Calculated properties

reaction Co(EtCp)2(g) + 5 CH3CH2OH(g) → Co(s) + 5 CH3CHO(g) + 7 C2H4(g) by ωB97M(2) with measured sublimation enthalpies (remark: the same calculation in ωB97M-V missed its lab check) -> reaction enthalpy at 298 K 7.07 eV
gaseous La(OH)(OiPr)2, name: hydroxodiisopropoxolanthanum by G0W0@ωB97X-D3(BJ)//ωB97X-D3(BJ) (remark: not checked against measurements) -> binding energy of occupied level 7 (counted from the highest, with levels of like energy grouped) 14.3 eV, binding energy of occupied level 8 (counted from the highest, with levels of like energy grouped) 14.3 eV, binding energy of occupied level 9 (counted from the highest, with levels of like energy grouped) 14.5 eV, binding energy of occupied level 10 (counted from the highest, with levels of like energy grouped) 14.8 eV, binding energy of occupied level 11 (counted from the highest, with levels of like energy grouped) 15.6 eV, binding energy of occupied level 12 (counted from the highest, with levels of like energy grouped) 18.5 eV
amorphous In-Ga-Zn oxide (In:Ga:Zn = 1:3:6), O atom (bonded to 1 Ga and 3 Zn; 2.96 Å from the defect) at interstitial H (charge -1; as H on metal; nearest metals Zn at 1.6 Å, Zn at 1.7 Å, Zn at 2.8 Å, Zn at 2.8 Å and Ga at 2.9 Å) by LAK on r2SCAN geometries (remark: such values missed their lab check; a learned potential made the glass; usually not the lowest form at this charge; includes a lasting rearrangement of the glass) -> quadrupole coupling C_Q of ¹⁷O -1.70 MHz
ferroelectric orthorhombic hafnium(IV) oxide, aluminum–nitrogen defect pair (AlHf–NO), charge +1, spin 1/2, on the O site with 3 Hf at a mean 2.10 Å, about C1 symmetry, nucleus: Hf with 7 O at 2.09 to 2.29 Å, 3.12 Å from the atom with the most spin by r2SCAN on HSE06 geometries (remark: the electron may be partly the host's own) -> net spin on the atom (in its Voronoi cell) 0.008 electrons
substitutional K on the Ta site in amorphous Ni50Ta50, mean value over the sites sampled by DFT (r2SCAN) (remark: not checked against measurements; a learned potential made the glass; only 2 sites gave a value) -> substitution energy (against bulk K and bulk Ta) 5.62 eV
non-crystalline In-Zn oxide of metal composition In:Zn = 1:3, Zn atom (bonded to 4 O; 2.57 Å from the defect) at an O vacancy holding two H (charge +2; as one H on metal and a hydroxyl; the missing O was bonded to 4 Zn; nearest metals Zn at 1.9 Å, Zn at 1.9 Å, Zn at 2.1 Å, Zn at 3.2 Å and Zn at 3.4 Å) by DFT (r2SCAN) (remark: such values missed their lab check; a learned potential made the glass) -> quadrupole coupling C_Q of ⁶⁷Zn 25.3 MHz, field-gradient asymmetry η 0.83
CH3 adsorbed on Al/Co-terminated CoAl(110) precovered with 4.4 AlCl per nm², 0.91 nm² cell by rev-vdW-DF2 -> net Bader charge on the adsorbate -0.55 e, work function change on adsorption -0.21 eV, highest harmonic wavenumber of the adsorbate 2865 cm-1
dimerized Ge(100)-(2×1) with one terminal Ge-Br bond per dimer atom, etch step (*Ge)2(*GeBr)GeBr + HF(g) → (*Ge)2(*GeBr)GeF + HBr(g) (HF replacing Br), cell area 1.28 nm² by HSE06-D3(BJ)//r2SCAN+rVV10 (remark: its k-points omit Γ, so the gap may be too wide) -> theoretical gap of the thin slab with its surface states (before the step) 1.63 eV, highest occupied level of the slab (before the step, relative to vacuum) -6.29 eV, lowest unoccupied level of the slab (before the step, relative to vacuum) -4.66 eV, theoretical gap of the thin slab with its surface states (at the transition state) 1.53 eV, theoretical gap of the thin slab with its surface states (after the step, with any gaseous product gone) 1.65 eV, highest occupied level of the slab (after the step, with any gaseous product gone, relative to vacuum) -6.40 eV
ZnInGaO4 (IGZO) in R3m, cadmium incorporated on the gallium sublattice (CdGa) by DD-RSH-CAM -> displacement of the Cd atom from the lattice site (charge +1) 0.12 Å
interstitial-type O defect near the boundary of non-crystalline HfO2 on non-crystalline In2O3, defect bonded to 1 Hf and 2 In at q = +2 and to 2 Hf and 2 In at q = -2, located in amorphous In2O3 1.0 Å from interface 1 by hybrid DFT (HSE06) (remark: one site in one model; the glass itself may hold the carrier; the defect moves or rebonds away from this site; not converged with the cell's size; its depth differs with its charge; this method missed its lab check; includes rebonding) -> mass-weighted displacement ΔQ between the charge states (0/-2) 30.2 amu^½ Å
aqueous cleavage of the Si-H bond of SiF3-H by HF2⁻ with NH4⁺, 3 additional explicit water molecules, 1 M preassociated etchant, alternative associative pathway, not the lowest path found by r2SCAN-D4/SMD//B3LYP-D4 (remark: this method missed its lab check; rough, as a constrained structure stands in for a saddle) -> Gibbs energy barrier at 25 °C (largest rise from the reactants or any minimum reached first) 32.7 kJ/mol
a free-standing (01-11) film of 6 cation layers cut from hexagonal (P-3m1) La2O3, indexed on a 3.9 × 3.9 × 6.1 Å cell, 2×1 cell, with 8 H2O taken up on each face per 55 Å² cell by one-shot HSE06 on r2SCAN+rVV10 orbitals and geometries (remark: this method missed its lab check; some molecules are loosely bound and turn easily; sensitive to the arrangement of H; the k-mesh can miss a band edge) -> ionisation energy (from the bulk band edge, mean of both faces) 5.88 eV
monoclinic gallium sesquioxide, sulfur incorporated on the oxygen sublattice (SO), Wyckoff 4i, first shell of 3 Ga, mean neighbour distance 1.91 Å, at the chemical-potential limit most favourable to the defect (S: 0 eV, O: -2.13 eV, zero = pure element) by r2SCAN with HSE06 band edges (remark: a lower state may be missing; not checked against measurements) -> formation energy with Fermi level at valence band top (charge 0) 1.22 eV, formation energy with Fermi level in mid gap 1.22 eV
Al_Ga + F near the interface of amorphous HfO2 on amorphous InGaZnO4, within non-crystalline InGaZnO4, 6.4 Å from interface no. 1 by HISS (remark: one site in one model; shallow levels aren't counted) -> stable charge across the gap of amorphous InGaZnO4 -1 e
pristine (110) face of RuAl, ordered monolayer of the carboxylic acid C13H26O2 (R-COOH → RCOO* + ½ H2, R = dodecyl), 2-molecule cell, 3.19 molecules/nm² by BEEF-vdW on rev-vdW-DF2 geometries (remark: not checked against measurements; r2SCAN+rVV10's magnetism here may be an artefact) -> reaction energy per molecule (from the uncoated surface and the gas, negative if favourable) -1.80 eV, work function of the uncoated surface 4.91 eV
TiN(001)/monoclinic HfO2(010)/TiN(001) capacitor with excess oxygen (3.7 atoms/nm²), Ti vacancy (in the electrode's outer plane; nearest its centre are Ti at 1.8 Å, O at 2.0 Å and N at 2.1 Å) in a stack by PBEsol on r2SCAN geometries (remark: atoms' shifts narrowly missed their lab check; one small model of the interface; includes a wider rearrangement of the stack; atoms move off their sites) -> initial-state Hf 4f binding-energy shift caused by the defect (one atom 3.1 Å from the defect's centre) 0.02 eV, initial-state N 1s binding-energy shift caused by the defect (one atom 3.5 Å from the defect's centre) -0.03 eV, initial-state O 1s binding-energy shift caused by the defect (one atom 3.6 Å from the defect's centre) 0.06 eV
TiN(111) with a complete NH monolayer at the would-be N positions, Ru atom (bonded to 4 O) of intact adsorbed RuO4, surface concentration Γ = 1.08 nm⁻² by r2SCAN ΔSCF on r2SCAN+rVV10 geometries (remark: not checked against measurements; an idealized termination; a bond of the surface opens; less sure for a transition metal in a compound) -> core-level Ru 3d5/2 binding-energy shift (relative to Ru bonded to 4 O in gaseous RuO4, after adding the adsorbate-free surface's work function) -10.40 eV, initial-state part of the Ru 3d5/2 shift (relative to Ru bonded to 4 O in gaseous RuO4, after adding the adsorbate-free surface's work function) -5.89 eV, final-state (screening) part of the Ru 3d5/2 shift (relative to Ru bonded to 4 O in gaseous RuO4, after adding the adsorbate-free surface's work function) -4.51 eV
amorphous In-Zn oxide (In:Zn = 5:1), O atom (bonded to 3 In; 2.71 Å from the defect) at interstitial H (charge +1; as a hydroxyl; nearest metals In at 2.6 Å, In at 2.7 Å, In at 2.7 Å, In at 2.8 Å and In at 2.8 Å) by HSE06 on r2SCAN geometries (remark: such values missed their lab check; a learned potential made the glass) -> quadrupole coupling C_Q of ¹⁷O 3.39 MHz
gas-phase abstraction Ru(cymene)(tmm) + F → Ru(cyclo[C(CH(CH3)2)CHCHC(CH2)CHCH])(tmm) + HF, cymene: p-cymene, tmm: trimethylenemethane by ωB97X-D3(BJ) -> activation entropy at 298 K and 1 bar (from separated reactants, doublet path) -137.7 J/(mol K), zero-point contribution to the activation enthalpy (from separated reactants, doublet path) -8.9 kJ/mol
non-crystalline In-Zn oxide of metal composition In:Zn = 2:1, O atom (bonded to 4 In at 2.12 to 2.40 Å), melt-quench model no. 4, without defects by DFT (r2SCAN) (remark: such values missed their lab check; a learned potential made the glass; the sign means little, as η is near 1) -> quadrupole coupling C_Q of ¹⁷O 2.33 MHz, field-gradient asymmetry η 0.95
4H-carborundum, boron–boron defect pair (BSi–BSi), 4H polytype, charge -1, C1 symmetry, local vibrational mode: the 4th highest of 5, in a phonon gap by DFT (r2SCAN) (remark: its lab check passed, but had no case like this) -> isotope shift of the harmonic wavenumber (¹⁰B in place of ¹¹B at both of the defect's B) 6.8 cm-1
HfZrO4 (hafnium zirconate) in Pc, aluminum–tungsten defect pair (AlHf–WHf), +1 charge state, polar o-phase, Hf and Zr ordered on alternate (001) planes by DFT (r2SCAN) -> Bader charge of O (mean over 2 atoms 2.9 Å from the defect's centre) -1.25 e, Bader charge of O (one atom 3.2 Å from the defect's centre) -1.41 e, Bader charge of O (one atom 3.3 Å from the defect's centre) -1.28 e, Bader charge of O (one atom 3.5 Å from the defect's centre) -1.30 e, Bader charge of O (one atom 3.6 Å from the defect's centre) -1.15 e, Bader charge of O (mean over 2 atoms 3.7 Å from the defect's centre) -1.36 e
amorphous Ga-Zn oxide (Ga:Zn = 2:1), O atom (bonded to 3 Ga at 1.86 to 1.95 Å) (the lower in coupling of 2 such), defect-free, quenched sample 5 by DFT (r2SCAN) (remark: such values missed their lab check; a learned potential made the glass) -> quadrupole coupling C_Q of ¹⁷O 4.84 MHz, field-gradient asymmetry η 0.32
Ru at the Σ7 (321)[-111] symmetric tilt grain boundary in fcc Cu, substituting for Cu 1.8 Å from the boundary plane, one solute atom per 0.96 nm² by DFT (r2SCAN) (remark: this method missed its lab check) -> segregation energy from a substitutional site in bulk Cu (negative if bound) -0.13 eV
Q³ α-cristobalite SiO2(101) surface (4.9 SiOH nm⁻²), band of the O-H stretch of weakly hydrogen-bonded OH bonded to Si (the higher in wavenumber of 2 such; 3 modes per cell) at the reacting site before the step O-H* + HfCl4 → O-HfCl3* + HCl, 1.6 nm² surface cell by r2SCAN+rVV10 (remark: not checked against measurements) -> infrared intensity (per cell, field normal to the surface) 13 km/mol
Zr substituted for Cu at the (211) twin boundary of θ-phase CuAl2, solute swapped for a Cu atom 3.6 Å from the plane of the boundary, one per 0.74 nm² of boundary area by DFT (r2SCAN) (remark: not checked against measurements; a lower, rearranged form isn't counted) -> segregation energy from a substitutional site in bulk CuAl2 (negative if bound) -0.39 eV
amorphous oxide with a metal composition of In:Ga:Zn = 3:1:1, 18 O atoms (those within 4 Å of the defect) at an O vacancy with one H 2.9 Å away (charge -1; as H on metal; the missing O was bonded to 2 In, 1 Ga and 1 Zn; the metals nearest to the vacant site are Ga at 1.4 Å, In at 2.0 Å, In at 2.2 Å, Zn at 2.4 Å and Ga at 3.2 Å) by DFT (r2SCAN) (remark: not checked against measurements; a learned potential made the glass; the structure isn't a minimum in HSE06; it may ionize in a larger cell; metals trap two of the electrons, and in HSE06 such forms are almost never as stable as charge +1; without the cell's charged background, about 0.2 eV higher per unit of positive charge) -> mean initial-state O 1s binding-energy shift (relative to the same atoms without the defect) -0.10 eV
amorphous oxide with a metal composition of In:Ga:Zn = 10:1:1, O atom (bonded to 3 In; 3.00 Å from the defect) at interstitial H (charge -1; as a hydroxyl; nearest metals In at 2.7 Å, In at 2.8 Å, Zn at 2.9 Å, In at 3.2 Å and In at 3.3 Å) by DFT (r2SCAN) (remark: not checked against measurements; a learned potential made the glass; it may ionize in a larger cell; metals trap two of the electrons, and in HSE06 such forms are almost never as stable as charge +1; without the cell's charged background, about 0.2 eV higher per unit of positive charge; with the core hole its sign may differ) -> initial-state O 1s binding-energy shift (relative to its element's mean in the defect-free film) -0.29 eV, initial-state O 1s binding-energy shift (relative to the same atom without the defect) -0.02 eV
Br* on Si-terminated Mo3Si(110) pre-covered with 17.7 Si nm⁻², supercell area of 1.35 nm² by rev-vdW-DF2 (remark: this method missed its lab check on clean surfaces; the search may have missed a lower arrangement of the layer) -> adsorption energy (negative if bound) -3.06 eV, change in adsorption energy from the clean surface (positive if weaker) -0.12 eV
amorphous oxide with a metal composition of In:Ga:Zn = 3:2:1, O atom (bonded to 2 Ga and 1 Zn; to 1 In, 2 Ga and 1 Zn without the defect; 3.04 Å from the defect) at interstitial H (charge -1; as a hydroxyl; nearest metals Ga at 2.4 Å, In at 2.8 Å, In at 3.0 Å, In at 3.2 Å and Ga at 3.2 Å) by HSE06 on r2SCAN geometries (remark: such values missed their lab check; a learned potential made the glass; it may ionize in a larger cell; metals trap two of the electrons, and in HSE06 such forms are almost never as stable as charge +1; includes a lasting rearrangement of the glass) -> quadrupole coupling C_Q of ¹⁷O -3.86 MHz
unsupported (001) nanosheet comprising 6 cationic layers of m-HfO2 (P21/c), 2 Sc_Hf and 1 V_O in a bare 2×1 cell of 53 Å², dopants in the first subsurface cation layer by LDA on r2SCAN+rVV10 geometries (remark: not checked against measurements) -> solution energy (taking up bixbyite Sc2O3 and giving off monoclinic HfO2) 0.635 eV per Sc, change on doping in the vacuum-level step (face near the dopants minus far face) -0.39 eV
zinc-blende GaP in F-43m, Cd on Ga's site, charge -1, atom: P with 3 Ga at 2.32 Å and 1 Cd at 2.49 Å, 2.5 Å from the defect by r2SCAN ΔSCF (remark: such values missed their lab check, which had only other elements; one k-point can split like atoms by about 0.3 eV) -> core-level P 2p binding-energy shift (relative to the perfect crystal) -0.71 eV, initial-state part of the P 2p shift (relative to the perfect crystal) -0.73 eV, final-state (screening) part of the P 2p shift (relative to the perfect crystal) 0.02 eV